Computed values

crystal & symmetry & method & remark & energy of mixing from CoNi4Al5 and CoNi4Si5 in the Cmmm structure [meV/atom] \\
\hline
CoNi4Al2Si3 & No. 38 & BLYP & doubtful: it includes the strain energy of another functional's geometry & -41.16 \\